formula, symmetry, functional, RPA relative energy of the α-NaFeO2-type phase [meV atom⁻¹], absolute value of the energy difference ΔE with respect to the α-NaFeO2 structure type in the random-phase approximation [meV atom⁻¹]
tetragonal copper indium telluride, I-42d, the RPA on a second structure type (on r2SCAN's orbitals), 181, 181